First-principles data

Within r2SCAN meta-GGA, monoclinic ruthenium tetraphosphide in C2/c, monoclinic is found to have an E_form of -0.48 eV per atom.
cubic Li3TaTe4 in P-43m, cubic was studied in r2SCAN+rVV10, where its E_form equals -0.74 eV per atom.